YAlO3 (yttrium monoaluminate) [R-3c, #167], neutral V_Al, 40-atom simulation cell, with respect to the elemental phases
functional: PET-OMat-S (machine-learned potential)
formation energy: 11.77 eV

BaCuGa2(110) surface [Cmcm, #63], t_film = 7.8 Å
functional: DFT (PBEsol)
surface energy: 0.96 J/m2

Cs2NpBr6(111) surface [Fm-3m, #225], t_film = 19.0 Å
functional: HISS
ionization potential: 7.63 eV

Fe2Pt3Cu [P4/mmm, #123]
functional: DFT (PBEsol)
volume: 13.3 Å³/atom